First-principles data

[r²SCAN+rVV10] gaseous tungsten hexafluoride (WF6), W atom (bonded to 6 F), free molecule: bond length W-F = 1.84 Å